compound; space group; case; method; remark; result
(110) surface of tungsten with a 2×1 superstructure of oxygen in threefold hollows at half-monolayer coverage; -; "surface O atom (bonded to 3 W, and to Si of the adsorbate; 0.2 Å above the adsorbate-free surface's top heavy atom) beside reacted SiMe3Cl (split into C3H9Si (on O) and Cl (on W)), 0.88 nm⁻² coverage"; r2SCAN on r2SCAN+rVV10 geometries; other products may be lower; "ground-state QTAIM charge of O -1.43 e; final-state partial charge on O from Bader analysis, including the charge of the core hole -0.92 e"
NbSi₂; P6₂22; suspended 0.87 nm diameter [0001]-oriented nanowire, longitudinal transport at 300 K, one 27-atom Nb₉Si₁₈ unit per period; PBEsol + non-self-consistent spin-orbit coupling on rescaled r2SCAN geometries; "not checked against measurements; partly reconstructed from the ideal cut; functionals differ widely on its moments; very sensitive to the Fermi level"; "ballistic conductance 1.54 G₀; area-normalized ballistic conductance 0.201 ×10¹⁵ S/m²; specific ballistic conductance (G/A) divided by its bulk value 0.572; bulk-normalized conductivity (CRTA, same τ as bulk) 0.139"